Calculated properties

We ran HSE12s on ZnSrSi (P6_3/mmc, no. 194) and found that its D(E) averaged from about 0.4 eV below to about 0.4 eV above EF is 0.166 states/eV per atom.
When Hf2Pt2ZnCd (P-1) is calculated with mBEEF, the D(E) averaged from about 0.4 eV below to about 0.4 eV above EF is 0.391 states/eV per atom.
We ran DFT (LDA) on a (100)-oriented AlAu2Sr2 surface (Fdd2, no. 43) (8.1-Å-thick slab) and found that its workfunction is 2.5 eV.
When Cu-site Pd (PdCu) in SnCu3 (P6_3/mmc, no. 194) (1 in every 18 substituted) is calculated with DFT-HSE06, the D(E) averaged from about 0.4 eV below to about 0.4 eV above EF is 0.229 states/eV per atom.
When B-site O (OB) (site 1 of 5) in MgB7 (C2/m, no. 12) (1 in every 56 substituted) is calculated with DFT-r2SCAN, the ΔE_sub is 1.4 eV.
We ran r2SCAN+D4 on a neutral Rb interstitial (Rb_{i}) in HgNaRbF6 (P312, no. 149) (vs. pure elements, 27 atoms/cell) and found that its energy of formation is -5.8 eV.
We ran DFT-HSE06 on KGeH3 (P2_1/m, no. 11) and found that its theoretical max. energy gap near EF is 3.183 eV and its theoretical energy separation between the highest filled and lowest empty states is 3.183 eV.
We ran DFT-HSE06 on N-site C (CN) (5-fold site) in NbCa2N3 (Cmc2_1, no. 36) (doped with 8.33% carbon) and found that its theoretical max. energy gap near EF is 1.691 eV, its theoretical energy separation between the highest filled and lowest empty states is 1.484 eV, its total spin magnetic moment of the cell is 1 Bohr magnetons and its maximum site-projected spin moment is 0.473 Bohr magnetons.